Computed values

first Ga-As hydrolysis transition state (GaAs cluster model Ga(OH)2(H2O)-AsH2, aqueous), 6 further explicit waters, in pure water, hydrolysis; at this point: H transfer; B3LYP-D4/C-PCM; Ga-As distance (bond to the leaving group) 2.445 Å; magnitude of the imaginary frequency 1017 cm-1